ScLa3O (Pm-3m) by the RPA on formation and cohesion (on r²SCAN's orbitals) → formation energy by the RPA -1.19 eV per atom
Co2AlSn (Fm-3m) by the RPA on formation and cohesion (on r²SCAN's orbitals) (remark: from ferromagnetic hcp Co and white Sn) → formation energy by the RPA -0.17 eV per atom
γ′-AlCu3 by the RPA on formation and cohesion (on r²SCAN's orbitals) → formation energy by the RPA -0.18 eV per atom, cohesive energy by the RPA 3.42 eV per atom [measured: AlCu3 (phase not stated): formation enthalpy = -0.182 eV/atom (298 K)]
SnAsTe3 (R3m) by the RPA on formation and cohesion (on r²SCAN's orbitals) (remark: from white Sn and grey As) → formation energy by the RPA -0.08 eV per atom
TaSc3N4 (Cmmm) by the RPA on formation and cohesion (on r²SCAN's orbitals) → formation energy by the RPA -1.88 eV per atom, cohesive energy by the RPA 6.75 eV per atom
Zr8C4O (P-4m2) by the RPA on formation and cohesion (on r²SCAN's orbitals) (remark: from hcp Zr) → formation energy by the RPA -1.06 eV per atom